Simulation summary

Compound	Symmetry	System	Functional	Result
orthorhombic Ga$_2$GeSi$_3$	F222	-	PET-OMat-S (machine-learned potential)	formation enthalpy 0.24 eV per atom
Sr2TiNbO6	P4/mmm	+1.6% uniaxial strain along [110]	GGA-PBEsol	density of states within about 0.2 eV of the Fermi energy 0.193 states/eV per atom; ΔE vs. the undeformed cell 2.242 meV/atom; uniaxial stress (tension positive) 3.826 GPa